First-principles data

DFT-PBEsol gives orthorhombic Nb (space group Fddd) (+1.5% (010) biaxial strain) a longest distance from Nb to its first shell of neighbours of 2.965 Å and a strain normal to the (010) plane of -1.815 %.
r2SCAN+SOC gives Au2PdCuIn2 (space group P-4m2) a density of states within about 0.2 eV of the Fermi level of 0.366 states/eV per atom.